DFT-PBEsol gives the band of the rock of CH3 bonded to Si (the highest in wavenumber of 3 such; 3 modes per cell) at the reacting site after the step O-H* + SiMe3(NMe2) → O-SiMe3* + HNMe2 on (0001) face of beta-Si3N4 carrying 6.0 OH sites and 6.0 NH sites per nm² (cell area 1.5 nm²) (remark: such values missed their lab check in r2SCAN+rVV10; the product may have lower forms) an intensity-weighted band center in the harmonic approximation of 835 cm^-1.
DFT-PBEsol gives the band of the S-H stretch of SH bonded to Ge (one mode per cell) at the reacting site before the step S-H* + SiMe3(NMe2) → S-SiMe3* + HNMe2 on Ge(100)-(2×1), with one SH and one H on each dimer, and every SH on the same side of the row (1.3 nm² cell) a wave number (harmonic) of 2578 cm^-1.
rev-vdW-DF2 predicts that the band of the Si-Cl stretch of Cl bonded to Si (2 modes per cell) at the reacting site after the step SiH2Cl2(g) → SiH2Cl* + Cl* (at two neighbouring top atoms (bare Si and bare Si)) on otherwise H-terminated Si(111) (cell area 1.2 nm²) (remark: the product may have lower forms) has an intensity-weighted band center in the harmonic approximation of 515 cm^-1.
r²SCAN+rVV10 gives the band of the symmetric C-H stretch of CH3 bonded to C (2 modes per cell) at the reacting site after the step O-H* + SiMe3(NEt2) → O-SiMe2(NEt2)* + CH4 on amorphous SiO2 with 4.1 OH per nm² (1.5 nm² cell) (remark: such values missed their lab check in r2SCAN+rVV10; one small patch, and a learned potential made the glass; the product may have lower forms) an intensity-weighted band center in the harmonic approximation of 3025 cm^-1, a Morse estimate of the anharmonic vibrational wave number of 2897 cm^-1 and a harmonic frequency with H replaced by D of 2174 cm^-1.
DFT-PBEsol predicts that the band of the Mo-Cl stretch of Cl bonded to Mo (mixed with the motion of the slab's own bonds; one mode per cell) at the reacting site after the step O-H* + MoO2Cl2 → O-MoO2Cl* + HCl on TiN(111) with 1 ML O in the next-layer N positions and H on one third of the O (cell area 0.9 nm²) (remark: such values missed their lab check in r2SCAN+rVV10; an idealized termination; the product may have lower forms) has a wave number (harmonic) of 435 cm^-1.
rev-vdW-DF2 gives the band of the umbrella of CH3 bonded to three Ru (one mode per cell) at the reacting site after the step AlMe3 → AlMe2* + Me* on Ru(0001), with a quarter layer of O in hcp hollows (2×2) (cell area 1.0 nm²) (remark: such values missed their lab check in r2SCAN+rVV10; the product may have lower forms) a wave number (harmonic) of 1238 cm^-1.
DFT-PBEsol predicts that the band of the O-H stretch of OH bonded to three La (2 modes per cell) at the reacting site before the step O-H* + SiMe3(NMe2) → O-SiMe3* + HNMe2 on hydroxyl-terminated hexagonal La2O3(0001) with a surface OH density of 10.0 nm⁻² (cell area 1.2 nm²) (remark: such values missed their lab check in r2SCAN+rVV10; one of several forms of this termination) has an intensity-weighted band center in the harmonic approximation of 3714 cm^-1.
r²SCAN+rVV10 predicts that the band of the O-H stretch of OH bonded to two Hf (one mode per cell) at the reacting site before the step O-H* + SiMe3(NMe2) → O-SiMe3* + HNMe2 on amorphous HfO2 with 6.7 OH per nm² (1.2 nm² cell) (remark: such values missed their lab check in r2SCAN+rVV10; one small patch, and a learned potential made the glass) has a wave number (harmonic) of 3856 cm^-1, a Morse estimate of the anharmonic vibrational wave number of 3669 cm^-1 and a harmonic frequency with H replaced by D of 2808 cm^-1.